Computed values

With HSE06 hybrid DFT, we obtain for MnNi in P-6m2 (remark: not the ground state; doubtful) an electronic density of states near the Fermi level (within about 0.2 eV) of 0.710 states/eV per atom and a Fermi-surface average of v_F of 6.537 10⁵ m/s.
With SG4, we obtain for Sr2Ir3Cu in R-3m a theoretical bandgap energy of 0.00 eV.
With MS1, we obtain for ordered Hf0.5Ti0.5NiW in Imm2 an E_f of -0.10 eV atom⁻¹.
With r2SCAN meta-GGA, we obtain for ordered In0.25Ga0.25Al0.5N in R3m (biaxially strained by -3.6% in the (0001) plane) a cell volume per atom of 11.2 Å³ per atom.